* rhombohedral TiCu2Al4 (space group R3m), (11-20)-oriented surface, film thickness 4.2 Å: HSE06 hybrid DFT (remark: doubtful: it includes the strain energy of another functional's geometry) surface energy σ 1.3 J/m^2
* monoclinic TaV2Rh3Ni6 (space group C2/m): r2SCAN meta-GGA heat of formation -0.3 eV per atom
* YCu6Ga6 (space group C2/m), Si substituting for Ga (site 3 of 3), 1 in 12: r2SCAN meta-GGA ΔE_sub 0.3 eV
* orthorhombic SrPb4S5 (space group Immm): PET-OMat-S (machine-learned potential) bulk modulus B 49 GPa
* tetragonal Sc4ZrZn (space group P4/mmm), (110)-oriented surface, film thickness 4.5 Å: vdW-DF-C09 DOS near E_F (about ±0.2 eV) 1.436 states/eV per atom
* thortveitite-type In2Ge2O7, Pt replacing Ge (Pt_Ge), 1 out of 6: optB88-vdW (remark: doubtful: it includes the strain energy of another functional's geometry) ΔE_sub 5.7 eV
* TaMo3S6Se2 (space group P-6m2), neutral Se vacancy, 48-atom cell: rVV10 DOS near E_F (about ±0.4 eV) 0.194 states/eV per atom
* cubic Mg2Sc6N (space group Fm-3m): DFT (PBEsol) min. optical phonon freq. at Γ (imag. as negative) 62.08 cm^-1